wurtzite GaN in P63mc, Fe on Ga's site next to Si on Ga's site, in its lowest form at each charge by hybrid DFT (HSE06) (remark: not checked against measurements) -> Fermi level above EV at which the stable charge state changes between +1 and 0, for a hydrostatic volume change of -1.5% 2.192 eV, Fermi level above EV at which the stable charge state changes between +1 and 0, for a hydrostatic volume change of +1.5% 2.138 eV, ε(+1/0) − E_VBM at -2% biaxial (001) strain 2.151 eV, ε(+1/0) − E_VBM at +2% biaxial (001) strain 2.025 eV, CTL (+1/0) from the valence band edge at -1% strain, [100] uniaxial loading, most favourable orientation 2.119 eV, CTL (+1/0) from the valence band edge at +1% strain, [100] uniaxial loading, most favourable orientation 2.121 eV
Cl_O defect in amorphous Ga2O3, Ga–O bond distances of 1.79, 1.86 and 1.98 Å at this oxygen site before the defect is introduced by hybrid DFT (HSE06) (remark: a learned potential made the glass; not checked against measurements; one site in one model; one of its charges may have a lower form; the ion has left its site, so it's more like an interstitial near a neutral vacancy; includes a lasting rearrangement of the glass) -> (+1/−1) transition level below the conduction band 0.30 eV
AlH2(N(CH3)3) adsorbed at the Al/Ru-terminated (110) face of RuAl by rev-vdW-DF2 -> shortest interfacial Al–Ru bond, adsorbate Al to surface Ru 2.35 Å, shortest bond from adsorbate Al to surface Al 2.72 Å, shortest interfacial H–Ru bond, adsorbate H to surface Ru 1.70 Å, d(Al–N) in the adsorbate 2.02 Å, d(C–N) in the adsorbate 1.49 Å, d(Al–H) in the adsorbate 1.93 Å
TiN(001)/a-Al2O3/TiN(001) stack, Al atom (bonded to 5 O at 1.82 to 2.11 Å and 1 N at 2.00 Å; bonded to the added O; 2.0 Å into the amorphous Al2O3 from the electrode's outer plane) at interstitial O (1.9 Å into the amorphous Al2O3 from the electrode's outer plane) in a stack by PBEsol ΔSCF on r2SCAN geometries (remark: atoms' shifts narrowly missed their lab check; one small model of the interface; the stack has a lower, rebuilt form; includes a wider rearrangement of the stack; the frozen core made Al's shifts 12% off in test molecules) -> Al 2p binding energy shift with respect to the same atom without the defect -0.48 eV, initial-state Al 2p binding energy shift relative to the same atom in the defect-free structure -0.53 eV, Al 2p chemical shift due to final-state effects, relative to the same atom in the defect-free system 0.05 eV
fluorinated α-Al2O3(0001), with 10.2 F per nm², reaction Al* + 3 F* + iPrOH(g) → Al vacancy + AlF2(OiPr)(g) + HF(g) at a top Al atom (originally bonded to 3 F and 3 O), in a rebuilt form of the surface, 1.37 nm² cell by r2SCAN+rVV10 (remark: this method missed its lab check on which materials etch; the surface has many rebuilt forms, and lower ones may exist) -> overall reaction energy per atom removed 5.27 eV
restructured, hydroxylated tetragonal-phase SrTiO3(001) slab, SrO-terminated, with OH bridging pairs of Sr and lattice OH, with 3.3 HF per square nanometre adsorbed, 1.21 nm² supercell by r2SCAN+rVV10 (remark: from a provisional projection) -> average Sr-O back-bond ICOHP before surface modification (bonds that stay intact, surface Sr that receives 2 added F) -0.78 eV, ICOHP_avg,after of retained Sr–O back bonds for surface Sr coordinated by 2 added F -0.64 eV
bare InP(110) surface, surface In atom (bonded to 2 P, and to O of the adsorbate; 0.6 Å below the adsorbate-free surface's top heavy atom) beside reacted RuO4 (split into O3Ru (on In and P) and O (on In and P)), coverage 0.68 × 10¹⁴ cm⁻² by r2SCAN on r2SCAN+rVV10 geometries (remark: other products may be lower) -> Bader charge on In in the ground state 1.07 e, Bader charge on In in the core-hole state, including the charge of the hole 1.23 e
gaseous CrO2Et2⁺, doublet, rearranged, cation of: diethyldioxochromium by ωB97X-D3(BJ) -> Hirshfeld charge q(Cr) 0.84 e, Hirshfeld atomic charge of each O -0.23 e, Cr Hirshfeld spin population 1.06, Hirshfeld spin population on each O atom -0.06
C-type Y2O3, nearest-neighbor F(O)–Hf(Y) pair, charge -2, spin 1, on the Y site with 6 O at a mean 2.28 Å, about C1 symmetry, nucleus: Y with 5 O at 2.26 to 2.34 Å and 1 F at 2.32 Å, 3.69 Å from the atom with the most spin by PBEsol on HSE06 geometries (remark: hardly checked against measurements for such a metal; the orbital term is left out, and may be large; the isotropic part lacks core polarization) -> ⁸⁹Y isotropic hyperfine coupling constant -11.3 MHz, Y-89 axial HFCC b (A∥ = a_iso + 2b) -0.91 MHz
β-Si3N4 (10-10) with surface densities of 4.5 nm⁻² for NH2 and 4.5 nm⁻² for NH, Al atom (bonded to 3 C, and to N of the surface) of intact adsorbed AlMe3, coverage 0.76 × 10¹⁴ cm⁻² by HSE06 ΔSCF on r2SCAN+rVV10 geometries (remark: not checked against measurements) -> Al 2p3/2 core-level shift vs. Al bonded to 3 C in gas-phase Al(CH3)3 -2.85 eV
ZnO, C(O) defect, q = +4, C relaxed off-site to a vacancy–interstitial-like geometry, no electron–phonon scattering, defect density 1e20 cm⁻³, T = 300 K, relaxation time approximation by HSE06 (partly with r2SCAN force constants) + T-matrix and Boltzmann transport (remark: the same calculation in r2SCAN missed its lab check on dopants that give free carriers; the defect's scattering is probably a little low; from a small supercell, whose images affect the defect strongly; rough, as an atom is too loosely held to be harmonic; the force constants are rough) -> frequency below which phonons contribute 50% of κL 2.5 THz, MFP at the 50% point of the phonon thermal conductivity accumulation function 23 nm
4H-SiC, defect pair of scandium at the silicon position and vanadium at the silicon position, both defects at cubic (k) sites of the Si sublattice, net magnetic moment 1 μB when the charge is -1 and 2 μB when it is -2 by hybrid DFT (HSE06) (remark: the pair isn't bound at some charges; such values missed their lab check) -> relaxation energy in charge state -1, from the equilibrium geometry of charge state -2 0.42 eV, electron–phonon coupling strength (Huang–Rhys factor) in charge state -1, from the geometry of charge state -2 5.2, effective phonon frequency ħΩ for charge state -1 in the -1/-2 configuration coordinate diagram 73 meV, relaxation energy in charge state -2, from the equilibrium geometry of charge state -1 0.40 eV, electron–phonon coupling strength (Huang–Rhys factor) in charge state -2, from the geometry of charge state -1 5.3, effective phonon frequency ħΩ for charge state -2 in the -1/-2 configuration coordinate diagram 69 meV